According to r2SCAN+rVV10//rev-vdW-DF2, Ru(CH$_{2}$CHCHCH$_{2}$)/Ru(10$\bar{1}$5) (remark: the same calculation in rev-vdW-DF2 missed its lab check) has a formation energy with Ru(s), CH$_{4}$(g) and H$_{2}$(g) as reference states of 2.33 eV.
At the ωB97M-V//ωB97X-D3(BJ) level, the gas-phase dissociative ionization e⁻ + BH(OMe) → BH + OCH3⁺ (rearranged) + 2 e⁻ (remark: not checked against measurements) shows a thermochemical threshold at 0 K of 12.17 eV.
At the DFT (r2SCAN) level, V$_{Ta}$ migration in TaSi$_{2}$ in #180 (self-diffusion) shows a relaxation volume in the lowest-energy state of -4.4 Å³ and a relaxation volume at the saddle point of 4.2 Å³.
According to r2SCAN+SOC, LaRe$_{2}$Si$_{2}$ in #74 (r²SCAN geometry, a < b < c setting) has an a-axis ρ₀λ figure of merit in the constant-mean-free-path approximation of 22.6 ×10⁻¹⁶ Ω m², a ρ₀λ product along b (constant mean free path approximation) of 28.9 ×10⁻¹⁶ Ω m², a (ρ₀λ)_c, constant mean free path of 120 ×10⁻¹⁶ Ω m² and a ratio λ/⟨σ⟩ of mean free path to direction-averaged conductivity (constant λ) of 34.4 ×10⁻¹⁶ Ω m².
According to harmonic transition-state theory on rev-vdW-DF2, NH(ads) + O(ads) → OH(ads) + N(ads) on Al/Ni-terminated NiAl(110) (remark: this method missed its lab check on barriers) has a base-10 logarithm of the per-site forward rate constant in s⁻¹ at 200 °C and unit coverages of -3.1, a base-10 logarithm of the per-site forward rate constant in s⁻¹ at 300 °C and unit coverages of -0.2, a base-10 logarithm of the per-site forward rate constant in s⁻¹ at 400 °C and unit coverages of 1.8 and a log10 of the reverse reaction rate per site in s⁻¹ at unit coverages and 300 °C of 5.7.
At the HSE06 on r2SCAN geometries level, an O atom (bonded to 1 In and 3 Ga at 1.94 to 2.23 Å) in a-InGaZnO (In:Ga:Zn = 1:3:2) (defect-free, melt-quenched sample 3) (remark: such values missed their lab check; a learned potential made the glass; the sign means little, as η is near 1) shows a nuclear quadrupole coupling constant C_Q of ¹⁷O of -1.99 MHz.
According to optB88-vdW//r2SCAN+rVV10, MoCl5 adsorbed on a full inhibitor layer of ethanol (bound by EtOH → C2H5O* + ½ H2; 4.2 per nm²) on pristine Pt(111) (cell footprint 1.67 nm²) (remark: not checked against measurements; the reference layer relaxed to a lower form) has a molecular adsorption energy, E(surface + molecule) − E(surface) − E(molecule) of -0.92 eV.
According to optB88-vdW on rev-vdW-DF2 geometries, an ordered monolayer of the thiol C12H10S (R-SH → RS* + ½ H2, R = biphenyl-4-yl) on clean copper (100) surface (packing density 3.94 molecules/nm², 2 per supercell) (remark: this kind of calculation missed its lab check; without the metal adatoms that real thiolates bind; such changes were mostly too negative; noisy by about 0.05 eV) has a work function shift relative to the uncoated surface of -1.31 eV.
According to LAK ΔSCF on r2SCAN geometries, an In atom (with a share of the trapped electrons; neighbours O at 2.12, 2.19, 2.39 and 2.42 Å; nearest metal In at 3.10 Å; 1.85 Å from the defect) at an O vacancy (charge 0; the missing O was bonded to 3 In; nearest metals In at 1.8 Å, In at 1.9 Å, In at 2.5 Å, In at 3.2 Å and Zn at 3.5 Å) in amorphous In-Ga-Zn oxide (In:Ga:Zn = 2:1:2) (remark: not checked against measurements; a learned potential made the glass) has an In 3d chemical shift in binding energy, referenced to the average of all In sites in the defect-free film of -0.51 eV.
At the RPBE on r2SCAN+rVV10 geometries level, one aluminum atom on a free-standing, defect-free hexagonal BN monolayer (remark: the same calculation in r2SCAN+rVV10 missed its lab check) shows an E$_{b}$ at the lowest-energy site, relative to the free atom (positive = bound) of -0.04 eV and an energy at the penetration transition state, referenced to the free atom of 5.32 eV.
According to rev-vdW-DF2, the reaction Rh(chd)* → Rh* + chd* on Rh(111) (chd: 1,3-cyclohexadiene) (remark: this method puts whole depositions too far uphill) has an energy of reaction with all species adsorbed separately of 0.13 eV.
According to HSE06 + transition-state theory with r2SCAN prefactors, interstitial H in amorphous In-Ga-Zn oxide (In:Ga:Zn = 1:4:1) (174-atom sample no. 4) (remark: a learned potential made the glass; the activation energy is too high, to judge by measurements) has a lg(D / cm² s⁻¹) at 100 °C for q = +1 of -22.8, a lg(D / cm² s⁻¹) at 200 °C for q = +1 of -18.3, a lg(D / cm² s⁻¹) at 300 °C for q = +1 of -15.4 and a lg(D / cm² s⁻¹) at 400 °C for q = +1 of -13.4.